Calculated properties

We ran HISS on a V_O–H pair near the monoclinic HfO2(001)/amorphous SiO2 heterointerface (5.9 Å from interface 1 in m-HfO2) (remark: one site in one model; a metastable level in HSE06; includes a wider rearrangement of the stack; its depth differs with its charge; the same calculation in HSE06 missed its lab check) and found that its E_t − E_V (0/-1, m-HfO2) is 5.78 eV.